Simulation summary

Ir$_{3}$TaO$_{8}$ in No. 71; r²SCAN (remark: the magnetic order is undecided); net magnetic moment μ 0.02 μB/atom
Fe$_{6}$GaGe in No. 225; r²SCAN; net magnetic moment μ 1.87 μB/atom
KSr5Ti4NbVN12 in P4mm; r²SCAN; net magnetic moment μ 0.00 μB/atom
Sr$_{2}$ZnO$_{2}$(SeO$_{4}$) in No. 140; r²SCAN; net magnetic moment μ 0.00 μB/atom
KMn$_{4}$F$_{12}$ in No. 148; r²SCAN+U; net magnetic moment μ 1.00 μB/atom
Ba$_{2}$MoN$_{2}$ in No. 176; r²SCAN (remark: the magnetic order is undecided); net magnetic moment μ 0.04 μB/atom
Co$_{4}$Si$_{3}$ in No. 4; r²SCAN (remark: the magnetic order is undecided); net magnetic moment μ 0.28 μB/atom
Ca$_{7}$LaCo$_{8}$N$_{8}$ in No. 115; r²SCAN; net magnetic moment μ 0.00 μB/atom